Q: What does PBEsol on HSE06 geometries give for Au<sub>C</sub> in cubic diamond (carbon) (+1 charge state, spin-1, near-C_3v symmetry)?
A: The net spin on all the Au atoms is 0.38 electrons and the net spin on all the C atoms is 1.62 electrons.